GaScO3 [R32]
functional: revPBE
lowest zone-center optical phonon frequency (negative if imaginary): 157.0 cm-1